Simulation summary

SCAN run on Ba3SrTa2O9 in P63/mmc (remark: doubtful) finished: electron band mass = 1.25 m_0